formula  space group  case  functional  remark  γ_surf [J/m^2]
Ta4SnC2As  P-6m2  (11-20) surface, 4.9 Å film  HSE06  doubtful: it includes the strain energy of another functional's geometry  2.3
GdLa2O3(10-10)  #164  6.1 Å thick layer  HSEsol  doubtful: it includes the strain energy of another functional's geometry  1.2
V4Au2CN(10-10)  #164  5.0 Å thick layer  PET-OMat-S (machine-learned potential)  -  2.2
BaCaSi(010)  #62  7.5 Å thick layer  PBEsol  -  0.7
MgCdS2(010)  #26  21.1 Å thick layer  LDA (VWN)  doubtful: it includes the strain energy of another functional's geometry  0.5
Mg4RhAu2Ag(11-20)  #166  11.3 Å thick layer  PBEsol  -  1.1
Pt4AgCu5(101)  #123  5.4 Å thick layer  HSE06  doubtful: it includes the strain energy of another functional's geometry  1.7
MoCoP(100)  #62  8.6 Å thick layer  HSE06  doubtful: it includes the strain energy of another functional's geometry  3.4
BaSr2FeO5(010)  #71  8.8 Å thick layer  PBEsol  -  1.3
WPd3  Pmmn  (100) surface, 6.8 Å film  rev-vdW-DF2  doubtful: it includes the strain energy of another functional's geometry  2.3
Cd4HgO5(001)  #87  7.1 Å thick layer  PBEsol  -  0.7
La2ScTe2S2(100)  #139  4.8 Å thick layer  PBEsol  -  0.5